Relaxed structures from a DFT study of these cases:
- bulk polar (Pca21) Hf0.5Zr0.5O2; ordered alloy, stress-free
- bulk fcc Pt; stress-free
- a shorted capacitor of polar (Pca21) Hf0.5Zr0.5O2 (111) between Pt(111) electrodes; 6 cation planes thick, ordered alloy, fcc Pt strained to fit the film, abrupt single-domain model

They can include metastable forms, forms that only their symmetry keeps from distorting, and reference structures, such as a clean host or a free molecule. Many lattices were held, and may come from another functional. Learned potentials proposed many of the starting structures, and made any amorphous part.

A periodic stack of film and electrode (12 Hf, 44 O, 35 Pt and 12 Zr atoms), relaxed in r2SCAN+rVV10 with its third lattice vector free:
103
Lattice="-3.4862 6.227 0 -7.2698 0 0 -0.0847 1.3808 29.5744" pbc="T T T"
Hf -1.851 3.1 0.142
O -3.597 1.861 0.547
O -9.176 5.189 0.913
O -7.172 2.89 1
O -0.755 0.24 1.703
O -4.797 3.541 2.011
O -7 6.088 2.13
O -2.048 3.073 2.297
Hf -3.697 1.874 2.749
O -5.641 1.012 2.841
Zr -7.429 1.965 2.841
Zr -8.834 5.121 2.963
Hf -5.322 5.21 3.043
O -7.113 3.973 3.54
O -1.883 1.072 3.814
O -3.388 4.947 3.9
O -4.228 2.357 4.683
O -8.274 5.67 5.015
O -6.988 1.984 5.11
O -5.517 5.19 5.204
Hf -7.17 4.004 5.718
O -1.851 3.141 5.758
Zr -3.653 4.077 5.808
Zr -1.561 1.023 5.892
Hf -5.315 1.11 6.004
O -3.348 6.088 6.485
O -5.363 3.215 6.787
O -3.365 0.842 6.862
O -7.708 4.47 7.652
O -0.998 1.57 7.961
O -3.193 4.099 8.062
O -5.514 1.086 8.153
O -5.328 5.261 8.721
Hf -3.387 6.126 8.665
Zr -7.133 6.196 8.751
Zr -5.052 3.144 8.865
Hf -8.791 3.225 8.971
O -3.346 1.978 9.449
O -8.856 5.345 9.734
O -6.846 2.971 9.843
O -3.929 6.607 10.608
O -4.445 3.708 10.917
O -6.672 6.198 10.987
O -1.733 3.206 11.118
Hf -3.383 1.998 11.614
O -5.331 1.193 11.681
Zr -7.172 2.078 11.762
Zr -8.509 5.279 11.794
Hf -4.999 5.346 11.895
O -6.86 4.067 12.442
O -1.649 1.245 12.729
O -2.984 5.174 12.838
O -3.937 2.573 13.546
O -7.786 5.964 13.754
O -6.809 2.049 14.011
O -5.159 5.25 13.972
Hf -6.856 4.246 14.639
Zr -3.407 4.214 14.707
Hf -5.025 1.299 14.761
Zr -1.346 1.021 14.868
Pt -8.722 4.493 16.498
Pt -2.86 2.262 16.639
Pt -5.177 3.554 16.7
Pt -6.384 5.844 16.822
Pt -3.756 5.832 16.848
Pt -7.471 2.276 17.031
Pt -5.179 0.87 17.29
Pt -3.107 3.225 19.322
Pt -7.779 4.105 19.279
Pt -5.144 4.996 19.261
Pt -1.107 1.421 19.408
Pt -5.744 2.36 19.414
Pt -9.808 5.846 19.418
Pt -7.152 6.789 19.451
Pt -6.428 3.607 21.719
Pt -3.812 4.477 21.747
Pt -8.45 5.353 21.738
Pt -5.817 6.256 21.738
Pt -4.392 1.813 21.779
Pt -1.789 2.709 21.792
Pt -10.487 7.154 21.765
Pt -0.604 2.013 24.114
Pt -5.245 2.875 24.116
Pt -7.269 4.669 24.11
Pt -4.657 5.556 24.109
Pt -9.307 6.423 24.105
Pt -6.703 7.334 24.128
Pt -2.644 3.77 24.227
Pt -8.147 5.704 26.447
Pt -6.682 1.3 26.462
Pt -6.077 3.939 26.529
Pt -5.535 6.594 26.501
Pt -4.074 2.142 26.623
Pt -1.466 3.005 26.569
Pt -3.494 4.818 26.578
O -8.125 5.717 28.47
O -1.369 2.836 28.672
O -3.599 5.404 28.812
O -5.904 2.443 29.118
O -5.763 6.539 29.391
Hf -3.803 7.431 29.351
Zr -7.621 7.46 29.483
Zr -5.425 4.424 29.554

A periodic stack of film and electrode (12 Hf, 44 O, 35 Pt and 12 Zr atoms), relaxed in r2SCAN+rVV10 with its third lattice vector free:
103
Lattice="-3.4862 6.227 0 -7.2698 0 0 -0.1565 -0.8324 29.3418" pbc="T T T"
Hf -8.766 3.212 0.093
O -5.266 5.061 0.2
O -3.188 1.944 0.526
O -8.811 5.299 0.681
O -6.86 2.741 0.759
O -0.422 0.363 1.684
O -4.383 3.595 2.009
O -3.173 -0.031 2.129
O -8.92 3.194 2.24
O -5.293 1.119 2.664
Hf -3.323 1.97 2.79
Zr -7.106 2.032 2.883
Zr -8.479 5.241 2.964
Hf -4.976 5.275 3.024
O -6.744 4.044 3.424
O -1.538 1.152 3.785
O -3.033 5.062 3.837
O -3.905 2.439 4.645
O -7.899 5.778 4.897
O -6.63 2.053 5.02
O -5.168 5.252 5.151
O -8.776 3.232 5.626
Hf -6.831 4.078 5.703
Zr -3.321 4.154 5.815
Zr -1.223 1.102 5.91
Hf -4.978 1.18 6.023
O -6.756 -0.063 6.41
O -5.053 3.263 6.725
O -3.034 0.929 6.797
O -7.406 4.578 7.562
O -7.88 1.687 7.848
O -2.854 4.164 7.962
O -5.165 1.149 8.133
O -4.993 5.357 8.554
Hf -6.838 -0.033 8.66
Zr -3.321 0.033 8.779
Zr -4.706 3.226 8.853
Hf -8.467 3.3 8.956
O -2.967 2.05 9.357
O -6.519 3.081 9.749
O -8.545 5.375 9.685
O -7.43 0.491 10.511
O -4.084 3.83 10.758
O -2.846 0.042 10.913
O -8.639 3.264 11.077
O -4.998 1.239 11.502
Hf -3.055 2.094 11.586
Zr -6.814 2.155 11.706
Zr -8.178 5.333 11.812
Hf -4.665 5.409 11.929
O -6.418 4.168 12.337
O -1.289 1.278 12.653
O -9.99 5.212 12.67
O -3.734 2.725 13.35
O -3.972 -0.224 13.706
O -6.374 2.179 13.852
O -4.847 5.418 14.068
O -8.429 3.49 14.361
Hf -6.537 4.234 14.552
Zr -8.118 1.231 14.743
Zr -3.026 4.232 14.699
Hf -4.709 1.304 14.784
O -6.369 0.039 15.088
O -2.756 1.643 15.442
O -4.832 3.341 15.505
Pt -6.951 5.081 17.203
Pt -7.508 2.433 17.346
Pt -0.819 -0.227 17.471
Pt -5.459 0.639 17.485
Pt -2.832 1.523 17.517
Pt -9.529 4.228 17.498
Pt -4.927 3.358 17.564
Pt -3.912 0.369 19.812
Pt -1.293 1.273 19.849
Pt -5.958 2.145 19.843
Pt -7.976 3.938 19.827
Pt -5.386 4.819 19.831
Pt -6.543 -0.523 19.883
Pt -3.328 3.041 19.885
Pt -2.338 0.151 22.17
Pt -6.985 1.038 22.174
Pt -4.349 1.933 22.211
Pt -9.02 2.819 22.226
Pt -6.395 3.702 22.167
Pt -3.774 4.592 22.209
Pt -8.432 5.484 22.181
Pt -0.739 -0.071 24.51
Pt -5.384 0.814 24.492
Pt -7.454 2.582 24.527
Pt -4.793 3.487 24.538
Pt -6.864 5.25 24.499
Pt -2.771 1.706 24.645
Pt -9.464 4.356 24.618
Pt -5.902 2.287 26.811
Pt -5.31 4.968 26.82
Pt -6.432 -0.353 26.931
Pt -3.897 0.491 26.957
Pt -8.516 1.309 27.12
Pt -7.936 3.974 27.07
Pt -3.279 3.163 27.242
Hf -3.571 5.108 29.18
Zr -7.086 5.304 29.224
Zr -5.142 2.199 29.329
